Calculated properties

[HSE06] alpha-Al2O3 in R-3c, La on Al's site next to Si on Al's site, charge 0, spin 1/2, about C1 symmetry, nucleus: O with 3 Al at 1.81 to 2.01 Å, 2.35 Å from the atom with the most spin (remark: this charge is never the stable one): isotropic hyperfine interaction with the oxygen-17 nucleus = -103 MHz, ¹⁷O anisotropic hfi parameter (A∥ − a)/2 = -12.6 MHz, quadrupolar coupling constant χ of oxygen-17 = 2.12 MHz, η = 0.63, Voronoi spin population of the atom = 0.094 electrons, s-projected spin magnetization within the atom's PAW sphere = 0.011 electrons